Relaxed structures from a DFT study of CH2CHCHC adsorbed on Al/Cu-terminated η2-CuAl(001) (axes b < c < a)

They can include metastable forms and reference structures, such as a clean host or a free molecule. Learned potentials proposed many of the starting structures, and made any amorphous part.

A slab (Al60C4Cu55H4), relaxed in rev-vdW-DF2 with the first 80 atoms held:
123
Lattice="11.861 0 0 -5.7262 10.3872 0 0 0 27.5" pbc="T T F"
Al 3.222 1.439 6
Cu 5.719 1.651 6.026
Al -0.295 3.516 6
Cu 2.202 3.728 6.026
Al 8.048 5.594 6
Cu -1.315 5.806 6.026
Al 4.531 7.671 6
Cu 7.028 7.883 6.026
Al 1.013 9.749 6
Cu 3.511 9.961 6.026
Al 8.217 1.863 6.053
Al 4.699 3.94 6.053
Al 1.182 6.018 6.053
Al -2.335 8.095 6.053
Al 6.008 10.173 6.053
Cu 1.074 1.818 7.314
Cu 9.417 3.895 7.314
Cu 5.9 5.973 7.314
Cu 2.382 8.05 7.314
Cu -1.135 10.128 7.314
Cu 10.333 1.429 7.399
Cu 6.815 3.507 7.399
Cu 3.298 5.584 7.399
Cu -0.219 7.662 7.399
Cu -3.737 9.739 7.399
Al 5.745 1.694 8.638
Al 2.228 3.772 8.638
Al -1.29 5.849 8.638
Al 7.054 7.926 8.638
Al 3.536 10.004 8.638
Al 2.954 0.985 8.86
Al -0.563 3.063 8.86
Al 7.78 5.14 8.86
Al 4.263 7.217 8.86
Al 0.745 9.295 8.86
Al 0.163 0.276 9.083
Al 8.507 2.353 9.083
Al 4.989 4.431 9.083
Al 1.472 6.508 9.083
Al -2.046 8.586 9.083
Cu 7.436 0.541 10.321
Cu 3.919 2.618 10.321
Cu 0.401 4.696 10.321
Cu -3.116 6.773 10.321
Cu 5.227 8.851 10.321
Cu 4.834 0.152 10.406
Cu 1.317 2.229 10.406
Cu -2.201 4.307 10.406
Cu 6.143 6.384 10.406
Cu 2.625 8.462 10.406
Al 9.552 0.107 11.668
Cu 0.189 0.319 11.694
Al 2.686 0.531 11.72
Al 6.035 2.185 11.668
Cu 8.532 2.397 11.694
Al -0.832 2.608 11.72
Al 2.517 4.262 11.668
Cu 5.015 4.474 11.694
Al 7.512 4.686 11.72
Al -1 6.34 11.668
Cu 1.497 6.551 11.694
Al 3.995 6.763 11.72
Al -4.518 8.417 11.668
Cu -2.02 8.629 11.694
Al 0.477 8.841 11.72
Cu 7.404 0.486 12.982
Cu 3.886 2.564 12.982
Cu 0.369 4.641 12.982
Cu -3.148 6.718 12.982
Cu 5.195 8.796 12.982
Cu 4.802 0.097 13.067
Cu 1.284 2.175 13.067
Cu -2.233 4.252 13.067
Cu 6.111 6.33 13.067
Cu 2.593 8.407 13.067
Al 0.214 0.362 14.305
Al 8.557 2.44 14.305
Al 5.04 4.517 14.305
Al 1.523 6.595 14.305
Al -1.995 8.672 14.305
Al 5.783 1.779 14.52
Al 2.274 3.818 14.523
Al -1.272 5.912 14.523
Al 7.11 8.001 14.52
Al 3.532 9.996 14.629
Al 2.982 1.028 14.749
Al -0.533 3.113 14.742
Al 7.804 5.186 14.749
Al 4.326 7.258 14.784
Al 0.751 9.37 14.784
Cu 10.26 1.306 16.029
Cu 3.211 5.438 16.03
Cu -0.305 7.515 16.03
Cu 7.719 0.966 16.15
Cu 6.721 3.38 16.083
Cu 0.622 5.069 16.128
Cu 5.463 9.303 16.148
Cu -3.802 9.595 16.083
Cu 4.192 3.047 16.192
Cu -2.873 7.22 16.192
Al 0.602 0.987 17.118
Al 8.918 3.081 17.118
Al 5.361 5.194 17.14
Al -1.557 9.28 17.14
Cu 3.089 1.116 17.256
Al 5.583 1.265 17.315
Cu -0.482 3.2 17.269
Al 2.016 3.379 17.313
Cu 7.83 5.322 17.256
Al -1.532 5.474 17.313
Al 1.713 6.916 17.289
Cu 4.225 7.469 17.312
Al 6.756 7.577 17.315
Cu 0.984 9.384 17.312
Al 3.539 10.007 17.756
C 2.541 8.318 18.318
C 9.593 0.156 19.649
C 2.597 8.417 19.79
H 10.672 0.238 19.89
H 9.169 1.148 19.902
H 2.127 7.633 20.397
C 3.211 9.449 20.429
H 3.218 9.468 21.525

A slab (Al60C4Cu55H4), relaxed in rev-vdW-DF2 with the first 80 atoms held:
123
Lattice="11.861 0 0 -5.7262 10.3872 0 0 0 27.5" pbc="T T F"
Al 3.222 1.439 6
Cu 5.719 1.651 6.026
Al -0.295 3.516 6
Cu 2.202 3.728 6.026
Al 8.048 5.594 6
Cu -1.315 5.806 6.026
Al 4.531 7.671 6
Cu 7.028 7.883 6.026
Al 1.013 9.749 6
Cu 3.511 9.961 6.026
Al 8.217 1.863 6.053
Al 4.699 3.94 6.053
Al 1.182 6.018 6.053
Al -2.335 8.095 6.053
Al 6.008 10.173 6.053
Cu 1.074 1.818 7.314
Cu 9.417 3.895 7.314
Cu 5.9 5.973 7.314
Cu 2.382 8.05 7.314
Cu -1.135 10.128 7.314
Cu 10.333 1.429 7.399
Cu 6.815 3.507 7.399
Cu 3.298 5.584 7.399
Cu -0.219 7.662 7.399
Cu -3.737 9.739 7.399
Al 5.745 1.694 8.638
Al 2.228 3.772 8.638
Al -1.29 5.849 8.638
Al 7.054 7.926 8.638
Al 3.536 10.004 8.638
Al 2.954 0.985 8.86
Al -0.563 3.063 8.86
Al 7.78 5.14 8.86
Al 4.263 7.217 8.86
Al 0.745 9.295 8.86
Al 0.163 0.276 9.083
Al 8.507 2.353 9.083
Al 4.989 4.431 9.083
Al 1.472 6.508 9.083
Al -2.046 8.586 9.083
Cu 7.436 0.541 10.321
Cu 3.919 2.618 10.321
Cu 0.401 4.696 10.321
Cu -3.116 6.773 10.321
Cu 5.227 8.851 10.321
Cu 4.834 0.152 10.406
Cu 1.317 2.229 10.406
Cu -2.201 4.307 10.406
Cu 6.143 6.384 10.406
Cu 2.625 8.462 10.406
Al 9.552 0.107 11.668
Cu 0.189 0.319 11.694
Al 2.686 0.531 11.72
Al 6.035 2.185 11.668
Cu 8.532 2.397 11.694
Al -0.832 2.608 11.72
Al 2.517 4.262 11.668
Cu 5.015 4.474 11.694
Al 7.512 4.686 11.72
Al -1 6.34 11.668
Cu 1.497 6.551 11.694
Al 3.995 6.763 11.72
Al -4.518 8.417 11.668
Cu -2.02 8.629 11.694
Al 0.477 8.841 11.72
Cu 7.404 0.486 12.982
Cu 3.886 2.564 12.982
Cu 0.369 4.641 12.982
Cu -3.148 6.718 12.982
Cu 5.195 8.796 12.982
Cu 4.802 0.097 13.067
Cu 1.284 2.175 13.067
Cu -2.233 4.252 13.067
Cu 6.111 6.33 13.067
Cu 2.593 8.407 13.067
Al 0.214 0.362 14.305
Al 8.557 2.44 14.305
Al 5.04 4.517 14.305
Al 1.523 6.595 14.305
Al -1.995 8.672 14.305
Al 5.785 1.772 14.509
Al 2.271 3.85 14.543
Al -1.241 5.928 14.514
Al 7.083 7.959 14.567
Al 3.534 10.02 14.595
Al -0.525 3.123 14.745
Al 7.838 5.151 14.735
Al 0.728 9.346 14.727
Al 2.989 1.054 14.753
Al 4.31 7.264 14.797
Cu 10.268 1.302 16.003
Cu -3.825 9.634 16.012
Cu 7.69 0.958 16.138
Cu 6.715 3.36 16.061
Cu 3.213 5.478 16.096
Cu -0.305 7.519 16.07
Cu 5.449 9.3 16.089
Cu 4.153 3.055 16.197
Cu 0.66 5.129 16.202
Cu -2.861 7.215 16.183
Al 8.918 3.036 17.098
Al 5.403 5.155 17.136
Al 1.896 7.279 17.146
Al -1.645 9.298 17.119
Cu 7.865 5.262 17.246
Cu 0.842 9.46 17.219
Cu 2.982 1.111 17.273
Al 5.504 1.298 17.287
Cu -0.495 3.182 17.261
Al 1.954 3.328 17.296
Al -1.533 5.448 17.295
Al 0.437 0.838 17.428
Cu 4.298 7.423 17.398
Al 6.901 7.483 17.414
Al 3.379 9.786 17.631
C 5.613 8.738 18.169
C 6.009 9.775 19.104
C 9.438 0.199 19.465
H -4.811 9.773 19.472
C 10.877 0.326 19.675
H 8.851 1.087 19.738
H 3.327 9.718 20.042
H -0.561 1.108 20.314
